We ran r²SCAN+rVV10 with HSE06 band edges on PtS(112) [P4$_2$/mmc]/Sr$_2$Ge(001) [Pnma] and found that its valence offset (film less substrate) is -0.64 eV and its conduction offset (film less substrate) is 0.15 eV.
When C2/m Nb2Se(100) on P63/mmc Ti3SiC2(0001) is calculated with r²SCAN+rVV10, the work of separation is 3.01 J/m², the shortest distance across is 2.47 Å and the contact potential is -0.82 eV.
When Ti(10$\bar{1}$0) [P6$_3$/mmc] covered by BeO(11$\bar{2}$0) [P6$_3$mc] is calculated with r²SCAN+rVV10 (remark: an idealized interface; this method failed its lab check), the inverse interface capacitance with relaxed ions is -1.2 m²/F and the added equivalent oxide thickness with relaxed ions is -0.4 Å.
We ran r²SCAN+rVV10 on GaN(100) [F$\bar{4}$3m] covered by GdInO$_3$(10$\bar{1}$0) [P6$_3$cm] and found that its work of separation is 3.06 J/m², its shortest distance across is 1.80 Å and its interface dipole is -0.25 eV.
When P42/mnm MoO2(101) on R-3 CaPdF6(01-12) is calculated with r²SCAN+rVV10 with HSE06 band edges (remark: this method failed a lab check: a barrier's change between two metals on one substrate), the electron barrier is 1.22 eV and the hole barrier is 3.22 eV.
When WS$_2$(0001) [P6$_3$/mmc] covered by NiTe$_2$(0001) [P$\bar{3}$m1] is calculated with r²SCAN+rVV10 (remark: this method failed a lab check: work of separation), the work of separation is 0.32 J/m².
We ran r²SCAN+rVV10 on CuPd(110)/Si$_3$N$_4$(0001) (β-silicon nitride structure) and found that its spacing is 1.45 Å.
We ran r2SCAN on YAu in contact with ZnTe(110) and found that its interface energy is -0.47 J/m².